Calculated properties

At the GGA-PBE level, ordered Sc0.875In0.125N (P2/m) ((001) biaxial strain, ε = +3%) shows a lattice constant a of 5.731 Å, a lattice constant b of 3.313 Å, a lattice constant c of 10.51 Å, a density of 4.579 g/cm³, a mean distance to the nearest neighbour of 2.283 Å and a shortest distance from N to its first shell of neighbours of 2.242 Å. At the PBE+U level, Sr3LaMn2O8 (Amm2) shows a lattice constant a of 5.544 Å, a lattice constant b of 5.542 Å and a lattice constant c of 12.44 Å. At the r²SCAN level, Ag2CuSn (Pmn2_1) shows a lattice constant a of 4.642 Å, a lattice constant b of 5.007 Å, a lattice constant c of 5.949 Å, a density of 9.559 g/cm³, a mean distance to the nearest neighbour of 2.827 Å and a shortest distance from Ag to its first shell of neighbours of 2.818 Å. At the GGA-PBE level, Ca2Co3Sb4 (I4/mmm) shows a lattice constant a of 4.361 Å and a lattice constant c of 40.60 Å. At the GGA-PBE level, Ca2NF (P-3m1) shows a lattice constant a of 3.471 Å, a lattice constant c of 6.153 Å, a density of 2.928 g/cm³ and a mean distance to the nearest neighbour of 2.459 Å. At the GGA-PBEsol level, Ba2LaNbO6 (C2/m) ((001) biaxial strain, ε = -1%) shows a lattice constant a of 10.37 Å, a lattice constant b of 5.994 Å, a lattice constant c of 6.164 Å, a density of 6.339 g/cm³, a mean distance to the nearest neighbour of 2.175 Å and a shortest distance from Ba to its first shell of neighbours of 2.706 Å. According to r²SCAN, Nb2RuCu (P4/mmm) (ε_[001] = -2%, uniaxial) has a lattice constant a of 3.033 Å, a lattice constant c of 6.694 Å, a density of 9.451 g/cm³, a mean distance to the nearest neighbour of 2.720 Å, a shortest distance from Cu to its first shell of neighbours of 2.720 Å and a longest distance from Cu to its first shell of neighbours of 3.033 Å. According to GGA-PBEsol, AlBN2 (Cm) (-1.6% biaxial strain in the (100) plane) has a lattice constant a of 5.667 Å, a lattice constant b of 2.670 Å, a lattice constant c of 4.753 Å, a density of 3.097 g/cm³, a mean distance to the nearest neighbour of 1.577 Å and a shortest distance from B to its first shell of neighbours of 1.491 Å.